* N4OSr8(001) surface in F-43m, cubic, film 10.8 angstroms in thickness: mBEEF (remark: doubtful: it includes the strain energy of another functional's geometry) specific surface energy 0.4 J/m^2
* Nb-W-Mo compound NbWMo in C2/m, monoclinic, (110) surface plane, film 7.8 angstroms in thickness: PET-MAD-S 1.6 (machine-learned potential) specific surface energy 3.2 J/m^2
* strontium calcium oxide SrCaO2 in P4/mmm, tetragonal, (110) surface plane, film 22.3 angstroms in thickness: r²SCAN+D3(BJ)-ATM specific surface energy 0.7 J/m^2
* Ni-In-Bi compound NiIn6Bi2 in P-62m, hexagonal, (10-10) surface plane, film 13.8 angstroms in thickness: PET-OMat-S (machine-learned potential) specific surface energy 0.3 J/m^2
* calcium orthosilicate(001) surface in C2/c, monoclinic, film 8.9 angstroms in thickness: DFT (LDA) (remark: doubtful: it includes the strain energy of another functional's geometry) specific surface energy 1.0 J/m^2
* ZrNiSi2 in Cmcm, (001) surface, 5.7 Å film: DFT-HSE06 (remark: doubtful: it includes the strain energy of another functional's geometry) specific surface energy 1.7 J/m^2
* magnesium actinium rhenium oxide MgAcReO6 in P312, trigonal, (11-20) surface plane, film 7.9 angstroms in thickness: SevenNet-0 (machine-learned potential) specific surface energy 0.7 J/m^2
* La-Zr-Pd compound LaZrPd2 in P4/mmm, tetragonal, (110) surface plane, film 4.7 angstroms in thickness: DFT-PBEsol specific surface energy 1.1 J/m^2
* mercury zinc telluride HgZnTe2 in Pna2_1, orthorhombic, (100) surface plane, film 11.5 angstroms in thickness: DFT-HSE06 specific surface energy 0.2 J/m^2
* cesium potassium sodium telluride CsKNa2Te2 in P-3m1, trigonal, (10-10) surface plane, film 13.9 angstroms in thickness: DFT-HSE06 specific surface energy 0.5 J/m^2
* Z-phase CrNNb(101) surface, film 8.3 angstroms in thickness: DFT-r2SCAN specific surface energy 3.7 J/m^2
* 2H-copper(I) aluminate(10-10) surface in P6_3/mmc, hexagonal, film 12.3 angstroms in thickness: DFT (LDA) (remark: doubtful: it includes the strain energy of another functional's geometry) specific surface energy 1.3 J/m^2